First-principles data

Formula, Symmetry, System, Theory, Result
orthorhombic Zr4TiTaN6, Amm2, biaxially strained by -2% in the (100) plane, r²SCAN, d_max from Ti to its first coordination shell 2.215 Å; strain perpendicular to the (100) plane 1.051 %
monoclinic HfSn2TiS8, C2/m, biaxially strained by +3.6% in the (001) plane, HSE, d_max from Ti to its first coordination shell 2.520 Å; strain perpendicular to the (001) plane -1.522 %